Calculated properties

| compound | space group | system | theory | remark | surface energy [J/m2] |
|---|---|---|---|---|---|
| LaCuGe | P63/mmc | (11-20) surface, 8.6 Å film | PBE | doubtful: it includes the strain energy of another functional's geometry | 1.37 |